Computed values

orthorhombic V5B6 (#38) by DFT-r2SCAN => net magnetic moment 0.00 μB/atom
film of GdAlO3 (100) on tetragonal GeO2 (100) by r2SCAN+rVV10 => work of separation 2.26 J/m², shortest distance across 1.82 Å, interface dipole -1.52 eV
film of MgCl2 (0001) on InAs (100), fit 3 by r2SCAN+rVV10 => work of separation 0.185 J/m², shortest distance across 3.31 Å, interface dipole -0.202 eV
film of KF (100) on NaF (100) by r2SCAN+rVV10 => work of separation 0.238 J/m², shortest distance across 2.36 Å, interface dipole -0.603 eV